Simulation summary

SCAN+rVV10 gives Ge2Bi3SbTe8 (space group Cm) (remark: doubtful: it includes the strain energy of another functional's geometry) an energy of mixing from GeSb2Te4 and GeBi2Te4 in the R3m structure of 0.856 meV/atom.